{"compound": "orthorhombic Cd₃GeS₃Te", "space_group": "Amm2", "system": "ε_biax = -4.5% in the (001) plane", "method": "r²SCAN", "hole mass (harmonic mean over directions) [m_e]": 0.526, "energy relative to the unstrained cell [meV/atom]": 17.16, "mean in-plane stress, positive in tension [GPa]": -2.333}
{"compound": "orthorhombic BaSnBi₂", "space_group": "Cmcm", "method": "LDA", "volume [Å³ per atom]": 33.1}
{"compound": "rhombohedral Sc₂NiAl₃", "space_group": "R3̄m", "method": "GGA-PBEsol", "lowest optical phonon at the zone centre (negative if imaginary) [cm⁻¹]": 129.5}
{"compound": "cubic Rb₃TaS₄", "space_group": "I4̄3m", "method": "HSE", "volume [Å³ per atom]": 33.5}